Simulation summary

HSE06 on r2SCAN geometries gives a Ga atom (bonded to 4 O; 3.66 Å from the defect) at interstitial H (charge -1; as a hydroxyl; nearest metals In at 2.6 Å, Ga at 2.6 Å, Ga at 3.1 Å, In at 3.3 Å and Ga at 3.4 Å) in low-density a-InGaZnO₄ (ρ = 5.53 g/cm³) (remark: such values missed their lab check; a learned potential made the glass; metals trap two of the electrons, and in HSE06 such forms are almost never as stable as charge +1) a ⁷¹Ga quadrupole coupling C_Q (eQV_zz/h) of -12.7 MHz.
r2SCAN+rVV10 predicts that the reaction Si-O + HF → Si-F + H-O of one molecule with one Si-O bond in amorphous SiO2 of ordinary density, built by bond switching (at one 1.61 Å bond picked as typical, with the attacked Si bonded to 4 O, and the leaving O to 2 Si at an angle of 141° to the bond) (remark: barely checked against measurements; the glass is a bond-switching model; probably about 0.2 eV too low, to judge by coupled cluster on molecules; the highest of 2 saddles) has a relative TS energy ΔETS (w.r.t. the gas-phase reactant and guest-free glass) of 1.14 eV and a barrier height from the molecule's lowest-energy configuration adjacent to the bond of 1.49 eV.